Simulation summary

vacant O site in amorphous In–Ga–Zn oxide (In:Ga:Zn = 1:1:2), mean over samples by DD-PBE0 + transition-state theory with r2SCAN prefactors (remark: a learned potential made the glass; not checked against measurements) → Ea from an Arrhenius fit of the defect diffusivity over 100–400 °C, charge state +2 1.25 eV
In-Ga-O in the amorphous phase (In:Ga at. ratio 3:1), Ga atom (bonded to 4 O; to 5 O without the defect; 2.23 Å from the defect) at an O vacancy holding two H (charge +2; as one H on metal and a hydroxyl; the missing O was bonded to 2 In and 2 Ga; nearest metals Ga at 2.0 Å, In at 2.2 Å, Ga at 2.2 Å, In at 2.7 Å and Ga at 3.4 Å) by HSE06 on r2SCAN geometries (remark: such values missed their lab check; a learned potential made the glass) → ⁷¹Ga C_Q 37.2 MHz
amorphous In-Zn oxide (In:Zn = 1:1), O atom (neighbours Zn at 2.16 Å (which has 4 O), Zn at 2.27 Å (4 O), In at 2.30 Å (5 O), In at 2.35 Å (6 O), In at 2.40 Å (6 O)), defect-free, quenched sample 4 by LAK ΔSCF on r2SCAN geometries (remark: not checked against measurements; a learned potential made the glass) → O 1s BE shift vs. mean O BE of the defect-free film -0.19 eV
rearranged OH-terminated amorphous SiO2 after adsorption of 1.4 HF/nm², reaction HF(g) → HF(surface, split or whole), simulation cell with a 1.45 nm² cross-section parallel to the surface by r2SCAN+rVV10 (remark: not checked against measurements; a rebuilt layer, which a real surface needn't reach; one patch of a glass that a learned potential made) → average ΔE of reaction over the coverage range from zero to the present coverage -1.05 eV, avg. reaction energy, initial coverage 0.7 nm⁻², final coverage as stated -0.90 eV
non-crystalline In–Ga–Zn oxide with [In]:[Ga]:[Zn] = 1:2:1, In atom (bonded to 4 O and 1 H; to 6 O without the defect; 1.81 Å from the defect) at an O vacancy holding one H (charge -1; as H on metal; the missing O was bonded to 1 In, 1 Ga and 1 Zn; nearest metals In at 2.0 Å, Zn at 2.1 Å, Ga at 2.6 Å, Ga at 3.2 Å and Zn at 3.5 Å) by HSE06 on r2SCAN geometries (remark: such values missed their lab check, which had only other elements; a learned potential made the glass; metals trap two of the electrons, and in HSE06 such forms are almost never as stable as charge +1; includes a lasting rearrangement of the glass) → QCC C_Q for In-115 223 MHz
bare W(110), (cyclopentadienyl)tris(dimethylamido)hafnium adsorbed on a full inhibitor layer of 1,3-dimethylimidazol-2-ylidene (bound by IMe → C5H7N2* + ½ H2; 3.4 per nm²), less one molecule per cell,, 1.48 nm² cell by transition-state theory on rev-vdW-DF2//r2SCAN+rVV10 (remark: not checked against measurements; its electronic state is in doubt; with estimated vibrations) → Arrhenius activation energy of molecular desorption at 250 °C 0.71 eV, log10[k_des,mol (s⁻¹)] at 150 °C 10.7, log10[k_des,mol (s⁻¹)] at 250 °C 12.3
rutile (titanium dioxide), vanadium on the titanium site by r2SCAN with HSE06 band edges (remark: less sure for a partly filled d or f shell; the host's gap is unsure; this method missed its lab check) → charge-state transition level (+/0) referenced to the VBM 1.92 eV, charge-state transition level (+/0) under the CBM 1.46 eV, charge-state transition level (0/-) referenced to the VBM 2.32 eV, charge-state transition level (0/-) under the CBM 1.06 eV, charge-state transition level (-/2-) referenced to the VBM 2.87 eV, charge-state transition level (-/2-) under the CBM 0.51 eV
Ti(CH3CH(CH3)OH)(CH3CH(CH3)O)3(NH) adsorbed on N/Ti-terminated TiN(100) by RPBE//rev-vdW-DF2 (remark: the same calculation in rev-vdW-DF2 missed its lab check) → formation energy relative to Ti(s), CH4(g), H2O(g), NH3(g) and H2(g) 7.19 eV
a C dangling bond (backed by three Si, a C adatom over a second-layer C) near the interface of nitrided SiO2 on the polar faces of 4H-SiC, 0.4 Å into the amorphous SiO2 from interface 1, the Si face, (0001), of 4H-SiC against nitrided SiO2 by HISS (remark: one site in one model; the same calculation in HSE06 missed its lab check) → ε(+1/0) − E_VBM, 4H-SiC 2.89 eV
adsorbed NbCl5 on clean RuAl(110), molecularly adsorbed at 1.00 per nm² by r2SCAN+rVV10 (remark: this method missed its lab check; at best metastable, as a reacted form is lower in r2SCAN+rVV10) → adsorption energy, defined as E(adsorbate/surface) − E(surface) − E(free adsorbate) -3.98 eV
gas-phase dissociative electron attachment e⁻ + La(iPr-fmd) → La⁻ + iPr-fmd, iPr-fmd: N,N'-diisopropylformamidinato by B2GP-PLYP-D3(BJ)//ωB97X-D3(BJ) (remark: not checked against measurements; a ground state's spin is unsure; an atom's spin-orbit lowering may be too small) → 0 K thermochemical threshold energy 4.44 eV
clean (110) surface of molybdenum, reaction HCOOH → O2CH* + H* (by O-H scission), cell footprint 1.12 nm² by r2SCAN+rVV10 (remark: not checked against measurements) → E(adsorbed products) − E(separated reactants), with the surface annealed -3.20 eV
Mn impurity at the Σ7 (321)[-111] symmetric tilt grain boundary of face-centered cubic Cu, X_Cu substitutional at the GB, distance to GB plane 0.5 Å, one X atom per 0.96 nm² by r²SCAN (remark: this method missed its lab check) → energy change on moving the solute from a substitutional site in bulk Cu to the segregation site -0.16 eV
otherwise H-passivated Si(001)-2×1 surface, reaction Cl* + H* → HCl(g) (recombinative desorption) with one atom from each of two neighbouring top atoms that aren't dimerised (GeH-Cl and GeH-H), cell cross-section 2.36 nm² parallel to the surface by r2SCAN+rVV10 (remark: this method missed its lab check on barriers; a higher saddle may lie on the way; a lower path may exist; the surface rearranged as it relaxed) → E_act 1.68 eV, reverse activation barrier measured from the adsorbed final state 1.37 eV
the gas-phase dissociative electron attachment e⁻ + PFBr2 → PFBr + Br⁻ by ωB97M-V//ωB97X-D3(BJ) (remark: not checked against measurements) → 0 K thermochemical threshold energy -0.49 eV
In-Zn-O in the amorphous phase (In:Zn at. ratio 5:1), metal with a share of the trapped electrons at an O vacancy (charge 0) by LAK on r2SCAN geometries (remark: such values missed their lab check, which had only other elements; a learned potential made the glass; most sites may ionize in a larger cell; some sites aren't minima in HSE06; some sites include a lasting rearrangement of the glass) → ¹¹⁵In NMR quadrupolar coupling magnitude abs(C_Q), averaged over the 4 sites with 5 In–O bonds each 244 MHz
amorphous oxide of indium, gallium and zinc, metal atomic ratio 4:2:3 by HISS (remark: a learned potential made the glass; larger cells give narrower gaps) → calculated Eg including tail states 3.14 eV
H-covered diamond(001)-2×1, reaction CH3(g) + H* → CH4(g) (abstraction by a radical) at a surface C atom, cell cross-section 1.01 nm² parallel to the surface by r2SCAN+rVV10 (remark: this method missed its lab check on barriers) → transition-state energy relative to the adsorbed state 0.43 eV, ETS relative to separated reactants 0.31 eV, reverse activation barrier measured from the adsorbed final state 0.56 eV, energetic span of the reaction path, desorption included (largest rise from any state to a later one) 0.43 eV
CHCC on the Si-terminated (10-12) surface of NbSi2 by r2SCAN+rVV10//rev-vdW-DF2 (remark: the same calculation in rev-vdW-DF2 missed its lab check; the surface itself rearranges) → formation energy w.r.t. CH4(g) + H2(g) 4.03 eV
cubic strontium titanate [Pm-3m, cubic], Y_Ti by r2SCAN with HSE06 band edges + a polaron self-interaction correction (remark: this method missed its lab check on levels) → ZPL energy for electron capture by the 0 charge state 2.96 eV, structural relaxation energy after a defect of charge 0 captures an electron 1.20 eV, ⟨ħω⟩ (e⁻ capture, initial q = 0) 61 meV, lower limit of the Huang-Rhys parameter for electron capture at q = 0 19.7, classical nonradiative multiphonon (NMP) barrier for electron capture in charge state 0 0.65 eV, full width at half maximum of the emission band at room temperature for electron capture at charge 0 0.70 eV
the gas-phase reaction WCl5 + SiH(OSiH3)3 → WHCl4 + SiCl(OSiH3)3, second reactant: a molecular model of a hydride; surface modeled: silica by ωB97M-V//ωB97X-D3(BJ) → κ_Eckart (highest TS, 100 °C) 1, κ_Eckart (highest TS, 200 °C) 1, κ_Eckart (highest TS, 300 °C) 1, κ_Eckart (highest TS, 400 °C) 1
wurtzite-phase Al0.67Sc0.33N (0001) layer between two grounded Ti (0001) contacts, monodomain ordered-alloy slab of 8 cation planes, minority cations forming zigzag chains, hcp Ti strained to be commensurate with the slab by r2SCAN+rVV10 (remark: this method missed its lab check; an electrode reconstructed; an interface reacted; includes any change in the interface's bonding) → change in electron Schottky barrier height on polarization reversal (P away from minus toward the electrode) -0.28 eV, change in electron Schottky barrier height on polarization reversal, scaled to a thick film (P away from minus toward the electrode) -0.27 eV, effective screening length of the electrodes -0.011 Å
additional B atom in a-Ta2N, in one cell, at the highest saddle of the easiest endless path, with nearby atoms N 1.55, Ta 2.19, Ta 2.20, Ta 2.31, Ta 2.33, Ta 2.34, Ta 2.77 Å away by r²SCAN (remark: a learned potential made the glass; no mode is imaginary here, as the unstable one also moves the host) → lowest of the three local vibrational mode (LVM) frequencies of B in the frozen host 452 1/cm, second-highest of the three vibrational frequencies of B in the frozen host 582 1/cm, B vibrational frequency (frozen host, highest of three modes) 786 1/cm
polar o-Hf0.5Zr0.5O2 with 6.25% of the cations replaced by Ti, (001) layer biaxially strained by +1%, one Hf15Zr15Ti2O64 quasirandom cell, no configurational averaging by r2SCAN+rVV10 → effective coordination number of O 3.3, average bond length lav of O 2.129 Å